DFT results

tantalum-doped GeO2 in the rutile (P42/mnm) structure (Ta on 2.08% of Ge sites, 7.5×10²⁰ Ta atoms per cm³), periodic dopants in charge state q = 0, undoped lattice parameters from r2SCAN, w/o SOC | r2SCAN meta-GGA (remark: not checked against measurements; dopant states pin the Fermi level, so the carrier count is an estimate) | mean energy of the second-lowest majority-spin Ta d level in the conduction band (above the valence band edge): 4.42 eV | bottom of the second-lowest majority-spin Ta d level in the conduction band (above the valence band edge): 4.38 eV | top of the second-lowest majority-spin Ta d level in the conduction band (above the valence band edge): 4.47 eV | filling of the second-lowest majority-spin Ta d level in the conduction band: 0.0 % | share on Ta of the second-lowest majority-spin Ta d level in the conduction band: 59 %